Calculations on a Cl atom (in Cl3Ti; bonded to Ti; accepting an H bond from N; Cl-Ti 2.43 Å) of the adsorbed product of the step N-H* + TiCl4 → N-TiCl3* + HCl on TiN(111) with NH adsorbed at 100% of the lattice positions that the next N atoms would occupy (coverage 1.08 per nm²) with r2SCAN ΔSCF on r2SCAN+rVV10 geometries (remark: not checked against measurements; an idealized termination; the product may have lower forms) yield a Cl 2p3/2 core-electron binding energy shift (ΔCEBE) relative to Cl bound to Ti in an isolated TiCl<sub>4</sub> molecule once the adsorbate-free substrate's work function is added of -6.06 eV, a Cl 2p3/2 XPS shift due to initial-state effects, relative to Ti-bound Cl in TiCl<sub>4</sub> vapor, after adding the work function of the surface without adsorbate of -4.21 eV and a screening term in ΔE<sub>B</sub>(Cl 2p3/2) relative to Ti-bound Cl in TiCl<sub>4</sub>(g), with the adsorbate-free work function φ added to the Fermi-referenced E<sub>B</sub> of -1.85 eV.
Calculations on SiCl<sub>3</sub>CH<sub>2</sub>CHCH<sub>2</sub>(ads) on PtSi(011) (b < a < c setting) with outermost Si layer with rev-vdW-DF2 yield a nearest-neighbour C_ads–Si_surf distance of 1.94 Å, a longest intra-adsorbate C-C bond length of 1.57 Å, a d_C–Si of the adsorbed species of 1.86 Å and a largest Si-Cl bond length inside the adsorbate of 2.06 Å.